hexagonal BaAuIn (space group P-62m, hexagonal) / r2SCAN / interband contribution to ε_2 at 0.5 eV 59 / interband contribution to ε_2 at 0.75 eV 47 / interband contribution to ε_2 at 1 eV 29 / interband contribution to ε_2 at 1.25 eV 25 / interband contribution to ε_2 at 1.5 eV 23 / interband contribution to ε_2 at 2 eV 13
rhombohedral Ca4ScHf3As8 (space group R-3m, rhombohedral) / r2SCAN / interband contribution to ε_2 at 0.5 eV 14 / interband contribution to ε_2 at 0.75 eV 8.1 / interband contribution to ε_2 at 1 eV 5.5 / interband contribution to ε_2 at 1.25 eV 13 / interband contribution to ε_2 at 1.5 eV 14 / interband contribution to ε_2 at 2 eV 14
orthorhombic ordered Hf0.5Zr1.5Ni (space group Fmm2, orthorhombic) / r2SCAN / interband contribution to ε_2 at 0.5 eV 119 / interband contribution to ε_2 at 0.75 eV 91 / interband contribution to ε_2 at 1 eV 55 / interband contribution to ε_2 at 1.25 eV 44 / interband contribution to ε_2 at 1.5 eV 34 / interband contribution to ε_2 at 2 eV 23
rhombohedral Pd2CuAg (space group R3m, rhombohedral) / r2SCAN / interband contribution to ε_2 at 3 eV 9.8 / interband contribution to ε_2 at 5 eV 5.4
tetragonal La2ScPd3Al4 (space group P-4m2, tetragonal) / r2SCAN / interband contribution to ε_2 at 3 eV 7.7 / interband contribution to ε_2 at 5 eV 5.9
ZrNiAs (space group P-6m2) / r2SCAN / interband contribution to ε_2 at 0.5 eV 5.9 / interband contribution to ε_2 at 0.75 eV 7.5 / interband contribution to ε_2 at 1 eV 13 / interband contribution to ε_2 at 1.25 eV 19 / interband contribution to ε_2 at 1.5 eV 22 / interband contribution to ε_2 at 2 eV 16
orthorhombic HoPdGa2 (space group Cmcm, orthorhombic) / r2SCAN / interband contribution to ε_2 at 0.5 eV 34 / interband contribution to ε_2 at 0.75 eV 26 / interband contribution to ε_2 at 1 eV 30 / interband contribution to ε_2 at 1.25 eV 32 / interband contribution to ε_2 at 1.5 eV 23 / interband contribution to ε_2 at 2 eV 17
cubic UOs3 (space group Pm-3m, cubic) / r2SCAN / interband contribution to ε_2 at 0.5 eV 56 / interband contribution to ε_2 at 0.75 eV 38 / interband contribution to ε_2 at 1 eV 36 / interband contribution to ε_2 at 1.25 eV 25 / interband contribution to ε_2 at 1.5 eV 30 / interband contribution to ε_2 at 2 eV 36
hexagonal ordered CaMg1.5Cd0.5 (space group P63/mmc, hexagonal) / r2SCAN / interband contribution to ε_2 at 3 eV 4.9 / interband contribution to ε_2 at 5 eV 3.2
orthorhombic Cu3Ag (space group Pmmm, orthorhombic) / r2SCAN / interband contribution to ε_2 at 0.5 eV 23 / interband contribution to ε_2 at 0.75 eV 9.7 / interband contribution to ε_2 at 1 eV 3.4 / interband contribution to ε_2 at 1.25 eV 1.6 / interband contribution to ε_2 at 1.5 eV 1.0 / interband contribution to ε_2 at 2 eV 5.7
orthorhombic La3Pt4Al4 (space group Immm, orthorhombic) / r2SCAN / interband contribution to ε_2 at 0.5 eV 71 / interband contribution to ε_2 at 0.75 eV 41 / interband contribution to ε_2 at 1 eV 33 / interband contribution to ε_2 at 1.25 eV 25 / interband contribution to ε_2 at 1.5 eV 24 / interband contribution to ε_2 at 2 eV 15
LaY2P3 (space group Immm) / r2SCAN / interband contribution to ε_2 at 3 eV 8.7 / interband contribution to ε_2 at 5 eV 9.0
hexagonal HfZrTi (space group P-6m2, hexagonal) / r2SCAN / interband contribution to ε_2 at 3 eV 17 / interband contribution to ε_2 at 5 eV 7.4
monoclinic Ir3Zn (space group C2/m, monoclinic) / r2SCAN / interband contribution to ε_2 at 3 eV 19 / interband contribution to ε_2 at 5 eV 7.8
Ba4Sn2F (space group I4/mmm) / r2SCAN / interband contribution to ε_2 at 3 eV 7.2 / interband contribution to ε_2 at 5 eV 4.0
orthorhombic ordered Hf0.5Zr0.5Nb (space group Cmm2, orthorhombic) / r2SCAN / interband contribution to ε_2 at 3 eV 15 / interband contribution to ε_2 at 5 eV 13
RhPdZnIn (space group F-43m) / r2SCAN / interband contribution to ε_2 at 0.5 eV 40 / interband contribution to ε_2 at 0.75 eV 22 / interband contribution to ε_2 at 1 eV 15 / interband contribution to ε_2 at 1.25 eV 13 / interband contribution to ε_2 at 1.5 eV 12 / interband contribution to ε_2 at 2 eV 14
tetragonal La2Pt3Zn4Ga (space group P-4m2, tetragonal) / r2SCAN / interband contribution to ε_2 at 0.5 eV 88 / interband contribution to ε_2 at 0.75 eV 47 / interband contribution to ε_2 at 1 eV 36 / interband contribution to ε_2 at 1.25 eV 30 / interband contribution to ε_2 at 1.5 eV 23 / interband contribution to ε_2 at 2 eV 14
orthorhombic LaPtSi2 (space group Cmcm, orthorhombic) / r2SCAN / interband contribution to ε_2 at 3 eV 11 / interband contribution to ε_2 at 5 eV 8.0
orthorhombic Y6Au5 (space group Immm, orthorhombic) / r2SCAN / interband contribution to ε_2 at 0.5 eV 107 / interband contribution to ε_2 at 0.75 eV 66 / interband contribution to ε_2 at 1 eV 34 / interband contribution to ε_2 at 1.25 eV 20 / interband contribution to ε_2 at 1.5 eV 12 / interband contribution to ε_2 at 2 eV 7.6
trigonal Ce2AmBi3 (space group P-3m1, trigonal) / r²SCAN+rVV10 / interband contribution to ε_2 at 3 eV 11 / interband contribution to ε_2 at 5 eV 10
orthorhombic La3YIn2 (space group Pmc21, orthorhombic) / r2SCAN / interband contribution to ε_2 at 3 eV 11 / interband contribution to ε_2 at 5 eV 5.7
Zr2Pd3Au3 (space group R32) / r2SCAN / interband contribution to ε_2 at 0.5 eV 12 / interband contribution to ε_2 at 0.75 eV 3.8 / interband contribution to ε_2 at 1 eV 2.2 / interband contribution to ε_2 at 1.25 eV 4.7 / interband contribution to ε_2 at 1.5 eV 13 / interband contribution to ε_2 at 2 eV 30
tetragonal La2Pd4AuSn3 (space group P-4m2, tetragonal) / r2SCAN / interband contribution to ε_2 at 3 eV 8.7 / interband contribution to ε_2 at 5 eV 7.1